At the DFT (r2SCAN) level, an aluminum–silicon defect pair (Al_Hf–Si_Hf) in ordered Hf0.5Zr0.5O2 in Pc (polar o-phase, (001) planes stacked Hf/Zr/Hf/Zr, q = -1) (remark: such values missed their lab check, which had only other elements) shows a defect-induced change in the 3d binding energy of one zirconium atom 3.0 Å from the center of the defect (initial-state model, relative to the perfect crystal) of -0.01 eV, a defect-induced change in the 3d binding energy of one zirconium atom 4.3 Å from the center of the defect (initial-state model, relative to the perfect crystal) of -0.11 eV and a defect-induced change in the 4f binding energy of one hafnium atom 5.9 Å from the center of the defect (initial-state model, relative to the perfect crystal) of -0.45 eV. At the DFT (r2SCAN) level, a silicon–yttrium defect pair (Si_Zr–Y_Zr) in baddeleyite (ZrO2) (in the q = -1 charge state) (remark: such values missed their lab check, which had only other elements) shows a defect-induced change in the 3d binding energy of one zirconium atom 2.5 Å from the center of the defect (initial-state model, relative to the perfect crystal) of -0.12 eV, a defect-induced change in the 3d binding energy of one zirconium atom 4.6 Å from the center of the defect (initial-state model, relative to the perfect crystal) of -0.38 eV and a defect-induced change in the 3d binding energy of one zirconium atom 4.7 Å from the center of the defect (initial-state model, relative to the perfect crystal) of -0.01 eV.